Formula, Symmetry, System, Theory, Result
SrGeF6, Fm-3m, electrons, r2SCAN + SOC, peak thermoelectric power factor per relaxation time at 300 K 3.3 ×10¹⁰ W/(m K² s); peak thermoelectric power factor per relaxation time at 600 K 9.1 ×10¹⁰ W/(m K² s); peak thermoelectric power factor per relaxation time at 900 K 16 ×10¹⁰ W/(m K² s)
SnLa2S5, Pbam, calculated at 300 K, r2SCAN, lattice thermal conductivity (kL) 2.2 W m⁻¹ K⁻¹; lattice thermal conductivity without isotope scattering 2.2 W m⁻¹ K⁻¹; lattice thermal conductivity of a polycrystal with 100 nm grains 1.8 W m⁻¹ K⁻¹; lattice thermal diffusivity 1.3 mm²/s; ρc_v 1.69 MJ/(m³ K); Cv-weighted anharmonic phonon linewidth as % of frequency 2.4
SrSiO3, Pm-3m, electrons, HSE06 + SOC, Seebeck coefficient at 600 K and a carrier concentration of 1e+18 cm⁻³ -442 μV K⁻¹; Seebeck coefficient at 600 K and a carrier concentration of 1e+19 cm⁻³ -248 μV K⁻¹; Seebeck coefficient at 600 K and a carrier concentration of 1e+20 cm⁻³ -90 μV K⁻¹
LaHICl, P63mc, calculated at 600 K, r2SCAN+rVV10, median velocity of phonons carrying heat along the worst-conducting direction 1.3 km s⁻¹; median lifetime of heat-carrying phonons along the direction of lowest thermal conductivity 29 ps
Ti2FeMnO6, P1, calculated at 300 K, r2SCAN+U, 50% thermal conductivity accumulation frequency at 100 nm grain size 98 cm^-1; 90% thermal conductivity accumulation frequency at 100 nm grain size 255 cm^-1
Si2ON2, Cmc21, -, r2SCAN, vibrational contribution to the free energy at 50 K 113 meV per atom; vibrational contribution to the free energy at 100 K 113 meV per atom; vibrational contribution to the free energy at 200 K 109 meV per atom; vibrational contribution to the free energy at 298 K 101 meV per atom; vibrational contribution to the free energy at 600 K 50 meV per atom; vibrational contribution to the free energy at 1000 K -67 meV per atom
InAlP2, P-4m2, -, r2SCAN + SOC, intrinsic Seebeck coefficient at 900 K -201 μV K⁻¹
zinc-blende InP, F-43m, holes, HSE06 + SOC, maximum S²σ/τ at 300 K for abs(S) ≥ 100 μV/K 12 ×10¹⁰ W/(m K² s)
C14H18CdO12S2, P-1, electrons, r2SCAN + SOC, Seebeck coefficient at 900 K and a carrier concentration of 1e+18 cm⁻³ -719 μV K⁻¹; Seebeck coefficient at 900 K and a carrier concentration of 1e+19 cm⁻³ -521 μV K⁻¹; Seebeck coefficient at 900 K and a carrier concentration of 1e+20 cm⁻³ -322 μV K⁻¹; Seebeck coefficient at 900 K and a carrier concentration of 1e+21 cm⁻³ -114 μV K⁻¹
Li2Ti3O7, P21/m, -, r2SCAN, low-frequency dielectric constant 21.9
Tl2Ni3Se4, Fmmm, at 300 K, r2SCAN, median group velocity of heat-carrying phonons along the direction of highest thermal conductivity 0.99 km s⁻¹; median lifetime of phonons carrying heat along the best-conducting direction 2.2 ps
CaTiS3, Pnma, -, HSE06 + SOC, intrinsic Seebeck coefficient along the a axis at 600 K -173 μV K⁻¹; intrinsic Seebeck coefficient along the a axis at 900 K -170 μV K⁻¹; Seebeck tensor component Sbb at 600 K without doping -34 μV K⁻¹; Seebeck tensor component Sbb at 900 K without doping -91 μV K⁻¹; Seebeck coefficient along c at zero doping and T = 600 K 23 μV K⁻¹; Seebeck coefficient along c at zero doping and T = 900 K -23 μV K⁻¹
TiCa2O4, Fddd, -, r2SCAN, r.m.s. amplitude of vibration of calcium parallel to the a axis at 298 K 0.087 Å; b-axis RMS displacement of Ca at 298 K 0.090 Å; r.m.s. amplitude of thermal vibration of Ca along the c-axis at T = 298 K 0.082 Å; r.m.s. amplitude of vibration of titanium parallel to the a axis at 298 K 0.073 Å; b-axis RMS displacement of Ti at 298 K 0.074 Å; r.m.s. amplitude of thermal vibration of Ti along the c-axis at T = 298 K 0.074 Å
VB2O4, C2/c, -, r2SCAN+U, average volume per atom 8.0 Å3/atom
RhLaBa3O6, R-3c, calculated at 600 K, r2SCAN, median heat-carrier MFP 13 nm; median phonon group velocity (heat-carrying modes) 2.5 km s⁻¹; κ-weighted median phonon relaxation time 4.2 ps
TmSO5H, P21/c, calculated at 600 K, r2SCAN, "lattice thermal conductivity along the a axis within a single 100 nm grain 1.2 W m⁻¹ K⁻¹; κL ∥ b (within one 100 nm grain) 1.0 W m⁻¹ K⁻¹; single-grain lattice thermal conductivity κl (c axis, 100 nm grain) 1.2 W m⁻¹ K⁻¹"
SrMnP2O8, C2/m, -, r2SCAN+U, total magnetic moment per atom 0.00 μB/atom
BeHg3S4, I-42m, -, r2SCAN, largest linear electro-optic coefficient 13.7 pm/V; maximum electro-optic figure of merit n³r 306 pm/V; largest n³r divided by the dielectric constant along the field 15.8 pm/V
AlZn2CaSi, Imm2, -, r2SCAN, intraband plasma frequency Ωp 4.8 eV; square root of the mean-square Fermi velocity 0.88 ×10⁶ m/s; spin-summed Fermi-level DOS 0.21 per eV per atom; λ 0.27; λtr 0.26; phonon energy ħω where cumulative λtr(ω) reaches λtr/2 19 meV
huntite-type ErAl3B4O12, -, -, r2SCAN, maximum phonon wavenumber 1468 cm^-1; zone-center wavenumber νLO of the highest longitudinal mode 1468 cm^-1; average phonon frequency 587 cm^-1; ΘD from the first moment of the phonon DOS 1125 K; maximum phonon gap 204 cm^-1; energy of zero-point lattice vibrations 109.1 meV per atom
Rb3ZnBr5, Pnma, -, r2SCAN+rVV10, isochoric specific heat capacity (298 K) 0.305 J/g·K
In8RhLa2, P4/mmm, -, r2SCAN, intraband plasma frequency Ωp 4.5 eV; square root of the mean-square Fermi velocity 0.73 ×10⁶ m/s; spin-summed Fermi-level DOS 0.37 per eV per atom; λ 0.36; λtr 0.37; phonon energy ħω where cumulative λtr(ω) reaches λtr/2 9.9 meV
P2S7, P-1, holes, HSE06 + SOC, Seebeck coefficient at 600 K and a carrier concentration of 1e+18 cm⁻³ 695 μV K⁻¹; Seebeck coefficient at 600 K and a carrier concentration of 1e+19 cm⁻³ 497 μV K⁻¹; Seebeck coefficient at 600 K and a carrier concentration of 1e+20 cm⁻³ 300 μV K⁻¹; Seebeck coefficient at 600 K and a carrier concentration of 1e+21 cm⁻³ 116 μV K⁻¹
HfSrGe2O7, C2, calculated at 300 K, r2SCAN, lattice thermal conductivity (kL) 3.3 W m⁻¹ K⁻¹; lattice thermal conductivity without isotope scattering 3.3 W m⁻¹ K⁻¹; lattice thermal conductivity of a polycrystal with 100 nm grains 2.5 W m⁻¹ K⁻¹; lattice thermal diffusivity 1.5 mm²/s; ρc_v 2.25 MJ/(m³ K); Cv-weighted anharmonic phonon linewidth as % of frequency 2.8